Computed values

crystal  symmetry  functional  result
NiPdF2  R-3m  r2SCAN+U+rVV10  small-sphere absorption in water over the 400–700 nm range 47 μm²/μm³; small-sphere absorption in water over the 700–1350 nm range 9.1 μm²/μm³
Y₂Ni₂Zn  C2/c  DFT (r2SCAN)  mean Bader effective charge QB of Y 1.51 e; mean Bader effective charge QB of Ni -1.17 e; mean Bader effective charge QB of Zn -0.68 e
Ba₂Pt₃AgGe₄  P4̄m2  DFT (r2SCAN)  ε1 at 633 nm -9.1; imaginary dielectric function ε2(633 nm) 14
C₅H₁₃ClN₂O₂  P2₁  r2SCAN+rVV10  mean Bader effective charge QB of C 0.47 e; mean Bader effective charge QB of H 0.25 e; mean Bader effective charge QB of O -1.28 e; mean Bader effective charge QB of N -1.16 e; mean Bader effective charge QB of Cl -0.78 e
K₂NaSmCl₆  P2₁/c  r2SCAN+rVV10  shortest Sm–Cl bond length 2.69 Å; shortest Na–Cl bond length 2.74 Å; shortest K–Cl bond length 3.10 Å
MnFeGe  Pnma  DFT (r2SCAN)  magnetic moment at the Mn site 3.37 μB; magnetic moment at the Fe site 2.30 μB; magnetic moment at the Ge site -0.13 μB
MgZrPdAu  F4̄3m  DFT (r2SCAN)  formation energy from the elements -0.66 eV atom⁻¹
Mg₃₀CoMnO₃₂  P4/mmm  DFT (r2SCAN)  mean-field estimate of the ordering temperature 178 K; Curie–Weiss temperature -150 K; width of the magnon spectrum 32 meV